{"compound": "β-Si3N4(0001) with 6.0 NH2/nm² and 6.0 NH/nm²", "system": "band of the symmetric N-H stretch of weakly hydrogen-bonded NH2 bonded to Si (5 modes per cell) at the reacting site before the step Mo(CO)6 → Mo(CO)5* + CO, 1.5 nm² per periodic cell", "method": "rev-vdW-DF2", "average interatomic distance in the bonds that stretch [Å]": 1.021}
{"compound": "Ge(100)-(2×1):H with one H bonded to each Ge of every dimer", "system": "band of the symmetric C-H stretch of CH3 bonded to Si (3 modes per cell) at the reacting site after the step Ge-H* + SiMe3(NMe2) → Ge-SiMe3* + HNMe2, 1.3 nm² per periodic cell", "method": "GGA-PBEsol", "remark": "the product may have lower forms", "average interatomic distance in the bonds that stretch [Å]": 1.104}
{"compound": "hydroxylated α-Al2O3(0001), with 15.3 bridging OH per nm²", "system": "band of the Mo-O stretch of O bonded to Al and Mo (one mode per cell) at the reacting site before the step O-H* + O-MoF5* → (O)2MoF4* + HF (earlier: MoF6 binds at O-H and loses F as HF), 1.4 nm² cell", "method": "r²SCAN+rVV10", "average interatomic distance in the bonds that stretch [Å]": 1.759, "Cartesian interatomic force constant along the bond [eV/Å²]": 31.9, "contribution of the assigned motion to the band [%]": 73}
{"compound": "Si(100)-(2×1), with one H on each dimer atom", "system": "band of the symmetric C-H stretch of CH2 bonded to C and N (one mode per cell) at the reacting site after the step Si-H* + Hf(NEtMe)4 → Si-Hf(NEtMe)3* + HNEtMe, 1.2 nm² cell", "method": "r²SCAN+rVV10", "remark": "the product may have lower forms", "average interatomic distance in the bonds that stretch [Å]": 1.108, "Cartesian interatomic force constant along the bond [eV/Å²]": 25.8}
{"compound": "NH2/H-terminated AlN(10-10) (one NH2 on each surface Al, one H on each surface N)", "system": "band of the N-H stretch of hydrogen-bonded NH2 bonded to Al (one mode per cell) at the reacting site after the step N-H* + HfCl4 → N-HfCl3* + HCl, 0.9 nm² per periodic cell", "method": "r²SCAN+rVV10", "remark": "the product may have lower forms", "average interatomic distance in the bonds that stretch [Å]": 1.023, "H-bond length d(H···N) [Å]": 2.13}
{"compound": "H:Si0.5Ge0.5(100)-2×1 with both atoms of every dimer singly H-terminated", "system": "band of the Ge-H stretch of GeH bonded to three Si (one mode per cell) at the reacting site after the step Si-H* + MoO2Cl2 → Si-MoO2Cl* + HCl, 1.2 nm² per periodic cell", "method": "r²SCAN+rVV10", "remark": "one random arrangement of the alloy; the product may have lower forms", "average interatomic distance in the bonds that stretch [Å]": 1.536, "Cartesian interatomic force constant along the bond [eV/Å²]": 15.3}
{"compound": "amorphous SiO2 with 4.1 OH/nm²", "system": "band of the Si-C stretch of CH3 bonded to Si (mixed with the motion of the slab's own bonds; one mode per cell) at the reacting site after the step O-H* + SiMe3Cl → O-SiMe3* + HCl, 1.5 nm² per periodic cell", "method": "r²SCAN+rVV10", "remark": "one small patch, and a learned potential made the glass; the product may have lower forms", "average interatomic distance in the bonds that stretch [Å]": 1.854, "Cartesian interatomic force constant along the bond [eV/Å²]": 15.8}
{"compound": "H-covered 3C-SiC(001)-2×1", "system": "band of the Si-H stretch of SiH bonded to two C and Si (one mode per cell) at the reacting site after the step CH3(g) + H* → CH4(g) (at a surface Si atom), 1.5 nm² cell", "method": "r²SCAN+rVV10", "remark": "the product may have lower forms", "average interatomic distance in the bonds that stretch [Å]": 1.490, "Cartesian interatomic force constant along the bond [eV/Å²]": 15.9}
{"compound": "hydrogen-terminated diamond (111) surface with one H on each surface C", "system": "band of the symmetric Hf-Cl stretch of Cl bonded to Hf (one mode per cell) at the reacting site after the step C-H* + HfCl4 → C-HfCl3* + HCl, 0.9 nm² per periodic cell", "method": "GGA-PBEsol", "remark": "the product may have lower forms", "average interatomic distance in the bonds that stretch [Å]": 2.316}
{"compound": "hydroxylated (010) face of β-phase Ga2O3 with singly coordinated OH at 5.8 nm⁻² and bridging OH at 5.8 nm⁻²", "system": "band of the O-H stretch of weakly hydrogen-bonded OH bonded to Ga (2 modes per cell), 1.4 nm² per periodic cell", "method": "GGA-PBEsol", "average interatomic distance in the bonds that stretch [Å]": 0.975}
{"compound": "OH/H-terminated GaN(10-10) (one OH on each surface Ga, one H on each surface N)", "system": "band of the Ga-O stretch of OH bonded to Ga (mixed with the antisymmetric Ga-N stretch of NH bonded to three Ga; skeletal bend at NH bonded to three Ga; 6 modes per cell), 1.0 nm² per periodic cell", "method": "GGA-PBEsol", "average interatomic distance in the bonds that stretch [Å]": 1.833}
{"compound": "fluorinated bixbyite In2O3(111), with 10.1 F per nm²", "system": "band of the In-F stretch of F bonded to In (one mode per cell), 1.8 nm² per periodic cell", "method": "GGA-PBEsol", "remark": "one of several forms of this termination", "average interatomic distance in the bonds that stretch [Å]": 1.966}